{"formula": "Na₂NiMnO₄", "sg": "P2/m", "xc": "r2SCAN+U", "effective mass of holes in the b direction [m₀]": 0.68, "mh* (∥ a) [m₀]": 1.5}
{"formula": "Ba8As4OF2", "sg": "I4/mmm", "xc": "r2SCAN+rVV10", "effective hole mass parallel to the ab plane [m₀]": 0.38, "mh* along c [m₀]": 2.9}
{"formula": "Cs5RbZnFeO5", "sg": "Cm", "xc": "r2SCAN+U", "m* of holes at 5° from the normal to (100) [m₀]": 21, "effective mass of holes at 5° to the c-axis [m₀]": 42}
{"formula": "YMnW₂O₈", "sg": "P1̄", "xc": "r2SCAN+U", "hole effective mass at 13° from the normal to the ac plane [m₀]": 5.8, "m* of holes at 14° from the normal to (100) [m₀]": 8.3, "effective mass of holes at 3° to the c-axis [m₀]": 35}
{"formula": "K₃OsO₄(OH)₂", "sg": "P2₁/m", "xc": "r²SCAN", "effective mass of holes in the b direction [m₀]": 9.0, "hole effective mass mh* at 9° from [100] [m₀]": 9.9, "hole mass 9° off the ab-plane normal [m₀]": 41}
{"formula": "C19H13NO", "sg": "P-1", "xc": "r2SCAN+rVV10", "mh* (∥ a) [m₀]": 6.9, "mh* (14° from b) [m₀]": 28}
{"formula": "Pr2Cu2O2TeSe", "sg": "P4mm", "xc": "r²SCAN", "effective hole mass parallel to the ab plane [m₀]": 0.50, "mh* along c [m₀]": 3.5}
{"formula": "chalcopyrite-ordered GaSb₀.₅As₀.₅", "xc": "r2SCAN+rVV10", "effective hole mass parallel to the ab plane [m₀]": 0.33, "mh* along c [m₀]": 0.31}
{"formula": "Mn3In2Sb3O14", "sg": "C2/m", "xc": "r2SCAN+U", "effective mass of holes at 10° to the c-axis [m₀]": 1.5, "effective mass of holes in the b direction [m₀]": 3.7, "m* of holes at 10° from the normal to (100) [m₀]": 6.8}
{"formula": "RbCuHfSe₂S", "sg": "Cmcm", "xc": "r²SCAN", "mh* (∥ a) [m₀]": 0.26, "mh* along c [m₀]": 0.88, "effective mass of holes in the b direction [m₀]": 10}
{"formula": "LiCaBi", "sg": "P6̄2m", "xc": "r2SCAN+rVV10", "effective hole mass parallel to the ab plane [m₀]": 0.65, "mh* along c [m₀]": 0.19}
{"formula": "Rb2MgBr3Cl", "sg": "Immm", "xc": "r2SCAN+rVV10", "effective mass of holes in the b direction [m₀]": 2.6, "mh* along c [m₀]": 3.1, "mh* (∥ a) [m₀]": 18}